Calculated properties

According to PBEsol+DMFT, InPt₆Mn (P4/mmm) (+5.4% shear strain between [110] and [001]) has a largest long-lived d-shell local moment in the paramagnetic state of 3.932 μ_B and an instantaneous d-shell moment (maximum over sites) of 4.039 μ_B.